Computed values

Task: estimate the r2SCAN+rVV10 result for Ca3GaSb3 [Cmce, #64].
Answer: Vzz(Ga) -2.01 ×10²¹ V/m², asymmetry parameter of the electric field gradient at Ga 0.44, absolute value of eQV_zz/h at the gallium nucleus 8.32 MHz and highest pure quadrupole resonance frequency of gallium 4.29 MHz

Task: estimate the r²SCAN result for LaZnGeO [P4/nmm, #129].
Answer: Vzz(La) 8.52 ×10²¹ V/m², asymmetry parameter of the electric field gradient at La 0.00, absolute value of eQV_zz/h at the lanthanum nucleus 42.4 MHz, highest pure quadrupole resonance frequency of lanthanum 9.09 MHz, Vzz(Ge) -0.75 ×10²¹ V/m² and asymmetry parameter of the electric field gradient at Ge 0.00

Task: estimate the r2SCAN+rVV10 result for CuAlTe2 [Pm].
Answer: Vzz(Cu) -2.27 ×10²¹ V/m², asymmetry parameter of the electric field gradient at Cu 0.10, absolute value of eQV_zz/h at the copper nucleus 12.1 MHz, highest pure quadrupole resonance frequency of copper 6.04 MHz, Vzz(Al) -0.27 ×10²¹ V/m² and asymmetry parameter of the electric field gradient at Al 0.42

Task: estimate the r2SCAN+rVV10 result for CsLiTlI3 [Cmcm, #63].
Answer: Vzz(Cs) 0.21 ×10²¹ V/m², asymmetry parameter of the electric field gradient at Cs 0.44, absolute value of eQV_zz/h at the cesium nucleus 0.017 MHz, highest pure quadrupole resonance frequency of cesium 0.004 MHz, Vzz(Li) -0.062 ×10²¹ V/m² and asymmetry parameter of the electric field gradient at Li 0.21

Task: estimate the r²SCAN result for Fe2MnGa [I4/mmm, #139].
Answer: Vzz(Ga) 0.42 ×10²¹ V/m², asymmetry parameter of the electric field gradient at Ga 0.00, absolute value of eQV_zz/h at the gallium nucleus 1.74 MHz and highest pure quadrupole resonance frequency of gallium 0.870 MHz

Task: estimate the r2SCAN+U+rVV10 result for K3AgMn2Br9 [P-3m1, #164].
Answer: Vzz(Ag) -0.09 ×10²¹ V/m², asymmetry parameter of the electric field gradient at Ag 0.00, Vzz(Mn) 0.08 ×10²¹ V/m², asymmetry parameter of the electric field gradient at Mn 0.00, absolute value of eQV_zz/h at the manganese nucleus 0.671 MHz and highest pure quadrupole resonance frequency of manganese 0.201 MHz

Q: What does r²SCAN give for Ba2CrTaS6 [Fm-3m, #225]?
A: The Vzz(S) is 6.97 ×10²¹ V/m², the asymmetry parameter of the electric field gradient at S is 0.00, the absolute value of eQV_zz/h at the sulfur nucleus is 11.7 MHz and the highest pure quadrupole resonance frequency of sulfur is 5.85 MHz.

Q: What does r²SCAN give for Ba4PdAu3 [Pmm2]?
A: The Vzz(Pd) is 5.00 ×10²¹ V/m², the asymmetry parameter of the electric field gradient at Pd is 0.72, the absolute value of eQV_zz/h at the palladium nucleus is 79.8 MHz and the highest pure quadrupole resonance frequency of palladium is 22.1 MHz.